DFT results

Compound; System; Method; Near-Fermi-level density of states (DOS, window half-width ≈ 0.2 eV) [states/eV per atom]
VTi3; film, in (110) orientation,, thickness ≈ 11 Å, Ta substituted for the outermost Ti; MGGAC; 1.510